Calculated properties

formula & case & theory & remark & result \\
\hline
clean m-ZrO$_{2}$(-111) & surface O atom (bonded to 2 Zr, and to Si of the adsorbate; 0.1 Å above the adsorbate-free surface's top heavy atom) beside reacted SiMe3F (split into C3H9Si (on O) and F (on Zr)), coverage 0.75 per nm² & HSE06 ΔSCF on r2SCAN+rVV10 geometries & its lab check passed, but had no case like this; other products may be lower & core-level O 1s binding energy (from the vacuum level of the adsorbate-free surface, calibrated to one measured line) 536.03 eV; core-level O 1s binding-energy shift (relative to the substrate's own line) 0.86 eV \\
B4 ZnO & $\mathrm{As_{Zn}}$ center, net spin 1 μB at charge +2 and 0 μB at charge +1 & r2SCAN & one charge is never the lowest (negative U); one vibration describes it poorly; from an extrapolated curve; such barriers missed their lab check, and real ones can be far lower & classical capture barrier from the configuration-coordinate curves (electron capture at charge +2) 0.01 eV; Marcus capture barrier (electron capture at charge +2) 0.00 eV; Marcus capture barrier (hole capture at charge +1) 0.14 eV \\
(Sr, Hf) co-doped layered hexagonal AlN with 8.33% Sr and 8.33% Hf on the cation sites, layers held flat & stress-free, one quasi-random Al40Sr4Hf4N48 cell & r2SCAN+rVV10 & - & volume per cation site 21.79 Å³; c/a ratio 1.275 \\
Ru(Me-amd)2(CO)2 adsorbed on Ru(10-15) precovered with 1.8 Me-amd per nm² & 1.69 nm² cell, Me-amd: N,N'-dimethylacetamidinate & rev-vdW-DF2 & this method missed its lab check on clean surfaces & adsorption energy (negative if bound) -4.02 eV \\
amorphous In-Zn-O with In:Zn = 1:2 & In atom (bonded to 5 O; to 6 O without the defect; 2.39 Å from the defect) at an O vacancy (charge +2; the missing O was bonded to 2 In and 2 Zn; nearest metals Zn at 2.1 Å, Zn at 2.3 Å, In at 2.4 Å, In at 2.4 Å and Zn at 2.8 Å) & LAK on r2SCAN geometries & such values missed their lab check, which had only other elements; a learned potential made the glass; includes a lasting rearrangement of the glass & quadrupole coupling C_Q of ¹¹⁵In 273 MHz \\
c-Si & $\mathrm{Ca_{i}}$ center, charge 0, spin 1, about C3v symmetry, nucleus: Ca with 10 Si at 2.56 to 2.82 Å, part of the defect and with the most spin & PBEsol on HSE06 geometries & probably depends on the cell's size & quadrupole coupling eQVzz/h of ⁴³Ca -0.33 MHz; net spin on the atom (in its Voronoi cell) 0.100 electrons \\
GeSe$_{2}$ (amorphous) & reaction Ge-Se + H2 → Ge-H + H-Se of one molecule with one Ge-Se bond, at one 2.36 Å bond picked as typical, with the attacked Ge bonded to 4 Se, and the leaving Se to 2 Ge at an angle of 102° to the bond, before the molecule comes & r2SCAN+rVV10 & a learned potential made the glass & Bader charge of the attacked Ge 0.96 e; Bader charge of the leaving Se -0.49 e \\
monoclinic Ga$_{2}$O$_{3}$ & $\mathrm{S_{O}}$-$\mathrm{N_{O}}$ pair, in its lowest form at each charge & DD-r2SCAN & its two charges lie on unlike sites or axes; not checked against measurements & transition level above valence band (+1/-1) 3.65 eV; pressure coefficient of the transition level's height above the valence band (+1/-1) 5 meV/GPa; pressure coefficient of the transition level's depth below the conduction band (+1/-1) 39 meV/GPa \\
amorphous SiO$_{2}$ with a surface F coverage of 4.1 nm⁻² & etch step (*O)SiF3 + CHF3(g) → *OCHF2 + SiF4(g) (CHF3 breaking the last Si-O back bond; once the site has reacted with 2 HF), at the Si that starts bonded to F at 1.56, F at 1.57, F at 1.57 and O at 1.60 Å, whose 1.60 Å bond breaks, 1.45 nm² cell & r2SCAN+rVV10 & one patch of a glass that a learned potential made; one site of one small amorphous model; the surface is metastable, as it has a lower form; charges from the smooth valence density & Bader charge of the reacting O atom at the transition state -1.55 e; Bader charge of the reacting Si atom at the transition state 3.31 e; Bader charge of the reacting C atom at the transition state 1.70 e; Bader charge of the reacting F atom at the transition state -0.83 e \\
amorphous Ti72Al18O10 & melt-quenched & r2SCAN on PBEsol geometries & a learned potential made the glass & density of states at the Fermi level 0.91 states/(eV atom) \\
ligand loss from Rh(acac)(CH$_{3}$C(O)CHC(CH$_{2}$)O)* to give Rh(acac)* and CH$_{3}$C(O)CHC(CH$_{2}$)O* on Rh(100) & acac: acetylacetonate & RPBE//rev-vdW-DF2 & this method puts whole depositions too far uphill & reaction energy (each species adsorbed separately) -0.03 eV \\
gas-phase ion-pair formation e⁻ + Mg(SiMe3)Cl → MgCl⁻ + SiMe3⁺ + e⁻ & - & r2SCAN-D4//ωB97X-D3(BJ) & not checked against measurements & thermochemical threshold energy at 0 K 7.09 eV \\
aqueous conversion of [Sb(H2PO4)2(OH)(H2O)] (seesaw, singlet, ligand bound by 2 phosphoryl O, protonated at phosphoryl O ×4) to [Sb(H2PO4)2(OH)(H2O)2] (square pyramidal, singlet, ligand bound by 2 phosphoryl O, protonated at phosphoryl O ×4) & balanced by liquid water; ligand, in any protonation state: phosphate & ωB97M-V/SMD//B3LYP-D4 with no outer waters & not checked against measurements & standard Gibbs energy change at 25 °C 1.9 kJ/mol \\
reaction Cu(P(CH3)3)Cp(g) + 1/2 CH3CH2OH(g) → Cu(s) + CpH(g) + P(CH3)3(g) + 1/2 CH3CHO(g) & - & RPBE//rev-vdW-DF2 & this method missed its lab check, putting depositions too far uphill & electronic reaction energy 0.02 eV; reaction free energy with each gas at 1 bar (200 °C) -0.74 eV; reaction free energy with each gas at 1 bar (300 °C) -0.87 eV; reaction free energy with each gas at 1 bar (400 °C) -1.00 eV \\
uncovered AlN (10-10) crystal face & etch step *AlCl + HCl(g) → *AlCl-Cl + H (on 1 N), where Cl is shared with Al (HCl splitting its H-Cl bond; once the site has reacted with 1 HCl), 0.93 nm² cell & rev-vdW-DF2//r2SCAN+rVV10 & not checked against measurements & adsorption energy before reaction (negative if bound) -0.88 eV \\
monoclinic HfO$_{2}$ & $\mathrm{Li_{i}}$-$\mathrm{Lu_{Hf}}$ pair, in its lowest form at each charge & HSE06 & not checked against measurements & lowest principal value of the elastic dipole (positive if it expands the crystal) (charge 0) 4.4 eV; middle principal value of the elastic dipole (positive if it expands the crystal) (charge 0) 8.4 eV; highest principal value of the elastic dipole (positive if it expands the crystal) (charge 0) 13.7 eV \\